Calculated properties

With DFT (PBEsol), we obtain for Cu incorporated on the Fe sublattice (CuFe) (site 1 of 2) in intermetallic Fe3Pd5 in P4/mmm (x_Cu = 16.7%) a N(E) within ~0.4 eV of EF of 0.765 states/eV per atom, a spin polarization near the Fermi level of -45.59 %, a total magnetic moment per cell of 18.13 μ_B and a maximum atom-resolved spin moment of 3.265 μ_B.

With DFT (PBEsol), we obtain for the (010) surface of InAl2N3 in Cc (9.7 Å film) an electron affinity (EA) of 3.9 eV.

Calculations on FeRh2S4 in I41/amd with r2SCAN+SOC yield a N(E) within ~0.4 eV of EF of 0.609 states/eV per atom.

Calculations on a thin film exposing the (110) face of intermetallic Co2PtAl3 (roughly 8 angstroms thick, using the ordered phase's crystallographic axes, outermost aluminum atoms replaced by ruthenium) with DFT (r2SCAN) yield a N(E) within ~0.2 eV of EF of 0.584 states/eV per atom, a spin polarization near the Fermi level of -31.97 % and a maximum atom-resolved spin moment of 1.894 μ_B.

With DFT (LDA), we obtain for a thin film exposing the (110) face of intermetallic MgTi2Mo (thickness ≈ 9 Å, indices referred to the ordered cell) a calculated energy band gap of 0.0 eV.

Calculations on indium lanthanum selenide (InLaSe3) in P2_1/m with hybrid DFT (HSE06) yield a calculated energy band gap of 1.6 eV.

Calculations on a sheet of Hf2TaS4Se2 in C2/m (1 layer) with DFT (LDA) yield a N(E) within ~0.2 eV of EF of 0.349 states/eV per atom.

Calculations on polar orthorhombic HfO2(110) surface in Pca2_1 (10.9 Å thick layer) with hybrid DFT (HSE06) yield a surface energy σ of 1.6 J/m^2.